| Compound | Symmetry | System | Functional | Remark | Result |
|---|---|---|---|---|---|
| amorphous InGaZnO4 (cooled at 3 K/ps) | - | O atom (bonded to 2 Ga and 1 Zn; 3.18 Å from the defect) at an O vacancy with one H 4.4 Å away (charge +1; as H on metal; the missing O was bonded to 2 Ga and 1 Zn; the metals nearest to the vacant site are Ga at 1.8 Å, Ga at 2.0 Å, Zn at 2.7 Å, Zn at 2.9 Å and Zn at 3.2 Å) | HSE06 on r2SCAN geometries | such values missed their lab check; a learned potential made the glass | quadrupole coupling C_Q of ¹⁷O 4.75 MHz |
| 4H-SiC | - | magnesium-vacancy pair (Mg_{Si}–V_{Si}), on two quasi-cubic Si lattice sites, total spin moment 1 μB in the -1 charge state and 2 μB in the -2 charge state, a metastable rather than ground state in the -2 charge state | r²SCAN | the same atoms are lower as another defect; may be a broken-symmetry spin state; the spin is unsure; the pair isn't bound at some charges; one vibration describes it poorly; other motions may carry the capture; such barriers missed their lab check, and real ones can be far lower | Marcus capture barrier (hole capture at charge -2) 0.23 eV |
| gallium zinc oxide (amorphous, 1 Ga per 2 Zn) | - | Ga atom (with a share of the trapped electrons; neighbours O at 1.93, 1.96 and 2.01 Å; nearest metal Zn at 2.57 Å; 1.7 Å from the defect) at an O vacancy holding one H (charge -1; as H on metal; the missing O was bonded to 1 Ga and 3 Zn; nearest metals Zn at 1.3 Å, Ga at 1.7 Å, Zn at 2.0 Å, Zn at 2.1 Å and Zn at 3.2 Å) | r²SCAN | such values missed their lab check; a learned potential made the glass; it may ionize in a larger cell; metals trap two of the electrons, and in HSE06 such forms are almost never as stable as charge +1 | quadrupole coupling C_Q of ⁷¹Ga -28.0 MHz; field-gradient asymmetry η 0.42 |
| zinc-blende GaP | - | gallium-site platinum, charge -2, spin 1/2, about Cs symmetry, nucleus: Pt with 4 P at 2.32 to 2.33 Å, part of the defect and with the most spin | HSE06 | transition-metal guests' couplings missed their lab check; much of the isotropic part may be the PAW potential's error; the orbital term is left out, and may be large | principal ¹⁹⁵Pt hyperfine value (smallest in size) 325 MHz; principal ¹⁹⁵Pt hyperfine value (middle in size) -436 MHz; principal ¹⁹⁵Pt hyperfine value (largest in size) -535 MHz; core-polarization part of the isotropic ¹⁹⁵Pt hyperfine coupling -567 MHz |
| H at an interstitial site of a-InGaSnZnO (In:Ga:Sn:Zn = 2:1:1:2) | - | 145-atom supercell, sample 1 | HSE06 (relaxed in HSE06) + transition-state theory with r2SCAN prefactors | a learned potential made the glass; the activation energy is too high, to judge by measurements on In-Ga-Zn oxides | log10 of the defect's diffusivity in cm²/s (charge +1, at 100 °C) -19.4; log10 of the defect's diffusivity in cm²/s (charge +1, at 200 °C) -15.5; log10 of the defect's diffusivity in cm²/s (charge +1, at 300 °C) -13.0; log10 of the defect's diffusivity in cm²/s (charge +1, at 400 °C) -11.3 |
| Ti2N | P4_2/mnm, #136 | vacancy-mediated chromium diffusion, substituting for Ti, as a complex with a vacant Ti site | PBEsol on r2SCAN geometries | - | magnetic moment of Cr (at the transition state) 0 μB |
| wurtzite GaN | - | magnesium-beryllium pair (Mg_{Ga}–Be_{i}), most stable geometry for each charge state | HSE06 | not checked against measurements | change in formation energy at a hydrostatic volume change of -1.5% (charge +1, Fermi level at the valence band top) 139 meV; change in formation energy at a hydrostatic volume change of +1.5% (charge +1, Fermi level at the valence band top) -137 meV; change in formation energy at -2% biaxial strain in the (001) plane (charge +1, Fermi level at the valence band top) 209 meV; change in formation energy at +2% biaxial strain in the (001) plane (charge +1, Fermi level at the valence band top) -87 meV; change in formation energy at -1% strain under uniaxial stress along [100] in the most favourable orientation (charge +1, Fermi level at the valence band top) 56 meV; change in formation energy at +1% strain under uniaxial stress along [100] in the most favourable orientation (charge +1, Fermi level at the valence band top) -10 meV |
| gas-phase ligand exchange Ti(CH3)2Cp2 + AlH3 → TiH(CH3)2Cp + AlH2Cp | - | - | ωB97M-V//ωB97X-D3(BJ) | - | Eckart tunneling factor at the highest transition state (100 °C) 1; Eckart tunneling factor at the highest transition state (200 °C) 1; Eckart tunneling factor at the highest transition state (300 °C) 1; Eckart tunneling factor at the highest transition state (400 °C) 1 |
| H interstitial defect near the Al2O3–Al0.25Ga0.75N(0001) interface | - | N-face (000-1) Al0.25Ga0.75N against a-Al2O3, interface 2, 2.1 Å into the amorphous side, neighbours 1 O (charge +1) or 2 Al (charge -1) | TASK | one site in one model; one charge is only metastable; the same calculation in HSE06 missed its lab check | transition level above valence band of Al0.25Ga0.75N (+1/0) 3.94 eV |
| Ta(CH3)3Cl2* → Ta(CH2)(CH3)2Cl2* + H* on the Si-terminated TaSi2(10-12) surface with 6.5 CH3/nm² preadsorbed | - | 1.53 nm² surface supercell | optB88-vdW//rev-vdW-DF2 | the same calculation in rev-vdW-DF2 missed its lab check on clean surfaces' barriers; the surface itself rearranges; the layer rearranges into a higher form than its reference, and a lower one may exist; a lower path, on which other bonds change too, may exist; it binds differently on the clean surface | energy of the transition state less that on the clean surface, both relative to the gas 1.72 eV |
| fluorinated (0001)-oriented alpha-phase Al2O3, fluorine areal density 10.2×10¹⁴ cm⁻² | - | ligand transfer F* + GaCl3 → Cl* + GaFCl2, which hands Cl to a top Al atom (originally bonded to 2 O and 2 F), surface unit cell of 1.37 nm² | ωB97M-V//r2SCAN+rVV10 | r2SCAN+rVV10 missed its lab check on barriers; a higher saddle may lie on the way; the starting site has a lower form | activation barrier (from the adsorbed state) 0.42 eV; transition-state energy (relative to the separated reactants) -0.70 eV; reverse barrier (from the adsorbed products) 0.22 eV |
| bare InAs(110) | - | reaction Sn (adatom) + In (top layer) → Sn (top layer) + In (adatom) (incorporation of an adatom), surface cell area 1.57 nm² | rev-vdW-DF2//r2SCAN+rVV10 | not checked against measurements | incorporation energy (negative if favourable) -0.54 eV |
| HfO2 | Pca21 | Sc on Hf's site next to Zr on Hf's site, charge 0, spin 1/2, about C1 symmetry, nucleus: O with 1 Sc at 2.16 Å and 2 Hf at 2.24 to 2.25 Å, with the most spin | DD-PBE0 on HSE06 geometries | the electron may be partly the host's own | isotropic ¹⁷O hyperfine coupling a -43.9 MHz; axial ¹⁷O hyperfine coupling b (A∥ = a + 2b) -120 MHz; quadrupole coupling eQVzz/h of ¹⁷O -13.7 MHz; net spin on the atom (in its Voronoi cell) 0.801 electrons |
| regular Ge-Ge bond with an added F atom near the nitrided GeO2/Ge(001) interface | - | 1.1 Å deep in Ge, measured from interface 2 | r²SCAN | one site in one model; the passivant doesn't stay bonded at the defect; the same calculation in HSE06 missed its lab check | transition level above valence band of Ge (+1/-1) 0.16 eV |
| wurtzite AlN with Zn on 8.33% of the cation sites and Sn on 8.33% of the cation sites | - | stress-free, one quasi-random Al40Zn4Sn4N48 cell, uniform polarization reversal through the layered hexagonal structure | HSE06 on r2SCAN+rVV10 geometries | not checked against measurements | switching barrier 258.3 meV per formula unit |
| bond-breaking step HCOOH* → HCO* + OH* on Mo(110) with a pre-adsorbed (EtCp) layer of 2.3 nm⁻² | - | 1.75 nm² surface supercell | harmonic transition-state theory on optB88-vdW//rev-vdW-DF2 | the same calculation in rev-vdW-DF2 missed its lab check on clean surfaces' barriers | log10 of the forward rate constant in s⁻¹ (200 °C) 9.2; log10 of the forward rate constant in s⁻¹ (300 °C) 9.9; log10 of the forward rate constant in s⁻¹ (400 °C) 10.4; log10 of the backward rate constant in s⁻¹ (300 °C, per site at unit coverages) -2.0 |
| MoS2 monolayer | - | one impact of a neutral 25 eV Ne atom, incident along the normal, aimed at a point 0.1 Å from the highest Mo atom, on a line that passes 1.77 Å from S at the top and 1.80 Å from S at the top, slab at 0 K, at the moment of the greatest force on the projectile | r2SCAN molecular dynamics | one trajectory, not a mean | force on the projectile 44.3 eV/Å; distance from the projectile to the nearest Mo atom 1.46 Å; depth of the projectile (below the host's highest atom, negative above it) 0.17 Å; kinetic energy of the projectile 0.08 eV |
| bare β-Ga2O3(010) | - | surface Ga atom (bonded to 3 O, and to Cl of the adsorbate; level with the adsorbate-free surface's top heavy atom; one of 3 alike) beside reacted SiH2Cl2 (split into SiH2 (on O) and 2 × Cl (on Ga)), coverage 0.73 per nm² | r2SCAN+rVV10 | the surface is metastable, as it has a lower form; other products may be lower | shortest bond length Ga-O 1.84 Å; longest bond length Ga-O 1.97 Å; bond length Ga-Cl (to the adsorbate) 2.14 Å |
| RhSi | Pnma, #62 | P on Si's site near Si on Rh's site | r²SCAN | not checked against measurements | formation energy relative to that of P on Rh's site -0.25 eV |
| dissociation of Ru(CO)4* into Ru(CO)3* and CO* on the Ru(0001) surface precovered with CO at 7.9 nm⁻² | - | 1.02 nm² surface supercell | r2SCAN+rVV10//rev-vdW-DF2 | the same calculation in rev-vdW-DF2 missed its lab check on clean surfaces' barriers; a ligand is bound by another atom than usual; only an estimate, as no saddle converged | activation barrier from the adsorbed reactant 0.29 eV |
| the first intermediate in the aqueous cleavage of the Si-Si bond of Si(OH)3-SiH2F (a cluster model of silicon) by OH⁻ | - | 3 further explicit waters, etchant at 1 mol/L, associative path; at this point: adduct | B3LYP-D4/C-PCM | - | Si-Si distance (bond to the leaving group) 2.344 Å |
| β-Si3N4(0001) with surface densities of 6.0 nm⁻² for NH2 and 6.0 nm⁻² for NH | - | band of the bend of SiH bonded to two Cl and N (mixed with the bend of NH bonded to two Si; the higher in wavenumber of 2 such; one mode per cell) at the reacting site after the step N-H* + SiHCl3 → N-SiHCl2* + HCl, 1.5 nm² supercell | rev-vdW-DF2 | such values missed their lab check in r2SCAN+rVV10; the product may have lower forms | harmonic wavenumber 811 cm-1 |
| gaseous Hf(NH2)2I2 | - | - | ωB97X-D3(BJ) | - | dipole moment 3.24 D |
| AlHF* → AlF* + H* on the Al-terminated Ni2Al3(10-11) surface | - | - | optB88-vdW//rev-vdW-DF2 | this method puts whole depositions too far uphill | reaction energy (each species adsorbed separately) -0.22 eV |
| pristine (110) facet of InP | - | recoil ejection of P from the surface, kicked atom P (3 P-In bonds to the surface, height 0.01 Å below the highest atom), launched at 25° to the outward surface normal, azimuth random among open directions, cell area 1.47 nm², 0 K | PBEsol on r2SCAN geometries | not checked against measurements | frozen-atom removal energy (to take neutral P far away with every atom frozen) 5.66 eV |
| Ge(OH)3-GeH3 germanium cluster model with its Ge-Ge bond oxidized by H2O2 and HCl in aqueous solution | - | 3 additional explicit water molecules, 1 M preassociated etchant, stepwise oxidation | PBE0-D3(BJ)/SMD//B3LYP-D4 | this method missed its lab check | Gibbs energy of the reactant complex relative to the separated reactants (25 °C) 10.8 kJ/mol; Gibbs energy of the first transition state relative to the separated reactants (Ge-Cl forms and Ge-Ge breaks, 25 °C) 52.6 kJ/mol; Gibbs energy of the intermediate relative to the separated reactants (with the bond broken and nothing in its place, 25 °C) 42.2 kJ/mol; Gibbs energy of the second transition state relative to the separated reactants (2 Ge-O bonds form, Ge-Cl breaks and O-O breaks, 25 °C) 112.5 kJ/mol; Gibbs energy of the product complex relative to the separated reactants (25 °C) -350.6 kJ/mol |
| amorphous 1:2:1 indium-gallium-zinc oxide | - | H atom (neighbours Ga at 1.55 Å (which has 3 O); nearest O at 2.73 and 2.77 Å) at an O vacancy holding one H (charge +1; as H on metal; the missing O was bonded to 1 In and 2 Ga; nearest metals Ga at 1.6 Å, Ga at 2.8 Å, In at 2.8 Å, In at 2.9 Å and Zn at 3.2 Å) | r²SCAN | such values missed their lab check, which had only other elements; a learned potential made the glass | quadrupole coupling C_Q of ²H 0.078 MHz; field-gradient asymmetry η 0.09 |
| MgAl2O4 spinel | Fd-3m, #227 | palladium in an interstitial position | DD-RSH-CAM | the guest may have taken a host atom's site | distance from the Pd atom to its nearest neighbour, O (charge +4) 1.94 Å |
| TiAl | P4/mmm, #123 | helium trapped by the titanium vacancy, He with 4 Ti and 8 Al neighbors | r²SCAN | run without spin, though r2SCAN would give the crystal moments | shortest He-Ti distance 2.79 Å; shortest He-Al distance 2.87 Å; distance of He from the nearest ideal Ti site (a vacated one) 0.00 Å |
| sinoite (Si2N2O) | - | aluminum-oxygen pair (Al_{Si}–O_{N}), most stable geometry for each charge state | HSE06 | the supercell may bias an open shell's anisotropy; not checked against measurements | slope of the formation energy with tensile biaxial strain in the (001) plane (charge +1, Fermi level at the valence band top) -20 meV/%; slope of the formation energy with tensile strain under uniaxial stress along [100] (charge +1, Fermi level at the valence band top) -23 meV/% |
| slab of Ge(110) whose top-layer atoms are each capped with one H | - | etch step (*Ge)(*GeH)GeF2 + HF(g) + HF(g) → (*Ge)GeF3 + *GeH2 + HF(g) (HF breaking the Ge-Ge chain bond, with a second HF as the proton's relay; once the site has reacted with 1 HF), 1.36 nm² supercell | r2SCAN+rVV10 | its k-points omit Γ, so the gap may be too wide | highest occupied level of the slab (before the step, relative to vacuum) -5.24 eV; lowest unoccupied level of the slab (before the step, relative to vacuum) -3.19 eV; highest occupied level of the slab (after the step, with any gaseous product gone, relative to vacuum) -5.50 eV |
| reaction SiH3N(CH3)2* → N(CH3)2* + SiH3* on Co/Si-terminated CoSi(100) precovered with 0.6 iPr-dad per nm² | - | 1.56 nm² cell, iPr-dad: 1,4-diisopropyl-1,4-diazabutadiene | rev-vdW-DF2 | this method missed its lab check on clean surfaces' barriers; it may split as it lands; only an estimate, as no saddle converged | activation barrier from the adsorbed reactant 1.13 eV |